NiAl (No. 221), random substitution of nickel by fluorine, mean over directions with stationary atoms, defect-to-lattice-site ratio 11.8:100, or 24% of the nickel positions
functional: LDA + Kubo-Greenwood on PBEsol geometries
remark: the lattice partly rebuilt itself on relaxing
residual resistivity ρ0: 110 micro-ohm cm
concentration-normalised residual resistivity of the defects: 9.3 μΩ cm per % of sites

initially bare tetragonal SrTiO3(001), TiO2-ended, after replacing 5.0 O per nm² by 2 Br each, reaction O(surface) + 2 HBr(g) → 2 Br(surface) + H2O(g), 1.21 nm² cell
functional: HSE06//r²SCAN+rVV10
remark: not checked against measurements; a rebuilt layer, which a real surface needn't reach
mean reaction energy between zero coverage and this coverage: -1.27 eV
mean energy of reaction for raising the coverage from 2.5 per nm² to this value: -0.73 eV